compound & symmetry & case & method & remark & electron effective mass [m0] & measured \\
\hline
GeSi2N4 & P21/m & at 15 GPa & GFN1-xTB (tight binding) & - & 1.05 & - \\
ScGaSb2 & P3m1 & - & GGA-PBEsol & - & 0.65 & - \\
NbReS₄ & - & two-dimensional (2D) nanosheet, biaxial in-plane strain ε = +1.2% & GGA-PBEsol & doubtful & 0.87 & - \\
MgZnO2 & P3m1 & +1.5% biaxial strain in the (0001) plane & mBJ & - & 0.43 & - \\
WSSe & - & two-dimensional (2D) nanosheet, uniaxial ε = +2% along the shortest lattice translation & WC & - & 0.29 & - \\
HfSi2O6 & C222 & - & GGA-PBE & - & 0.58 & - \\
ScInN₂ & Pmn2₁ & +0.8% uniaxial deformation along [001] & DFT-LDA & - & 0.36 & - \\
baddeleyite-type TiO₂ & P2₁/c & -1.6% (001) biaxial strain & GGA-PBEsol & - & 1.82 & unstrained TiO2 (anatase, I41/amd): electron mass = 1 m_e (smallest effective mass, slightly oxygen-deficient) \\
InGa₅P₆ & P3m1 & - & GGA-PBEsol & - & 0.18 & - \\
BeY₂P₂S & P6̄m2 & - & revTPSS & - & 0.57 & - \\
hexagonal BN & - & - & DFT-LDA & - & 0.50 & - \\
GeSi₄C₅ & I4̄ & under uniaxial strain of -3% in the [110] direction, other dimensions fixed & GGA-PBE & - & 0.31 & - \\
Sb₂Se₃ & - & two-dimensional (2D) nanosheet, uniaxial ε = +4% along the shortest lattice translation & GGA-PBEsol & - & 0.11 & - \\
InGaSTe & Pm & +2.4% equibiaxial strain in (001), other strain components zero & GGA-PBE & doubtful: the k-points may have missed a band edge, or a crossing of bands & 0.35 & - \\
Pb3ZnSSe3 & R3m & - & rev-vdW-DF2 & - & 0.53 & - \\
AlB3N4 & Pm & +1% uniaxial strain along [100] & GFN1-xTB (tight binding) & - & 0.60 & - \\
GeSi₃O₈ & C2 & -2.4% (001) biaxial strain & GGA-PBEsol & - & 0.58 & - \\
4H-ZnS & - & +0.5% (0001) biaxial strain & DFT-LDA & - & 0.17 & unstrained ZnS (phase not stated): electron mass = 0.27 m_e (300 K, zincblende and wurtzite not distinguished) \\
H₄MgCdO₄ & - & two-dimensional (2D) nanosheet, biaxial in-plane strain ε = +2% & r²SCAN & - & 0.53 & - \\
Zn₄S₃Te & Cm & under 4 GPa & GLLB-SC & - & 0.19 & - \\
NaKMnF₄ & I4mm & - & GGA-PBEsol & - & 0.55 & - \\
3R-YCuO₂ & - & under 1.5 GPa & mBJ & - & 0.71 & - \\
SnGe₄Te₅ & Cm & +2.4% (001) biaxial strain & AM05 & - & 0.22 & - \\
MgZn2Se3 & Imm2 & - & DFT-LDA & - & 0.12 & - \\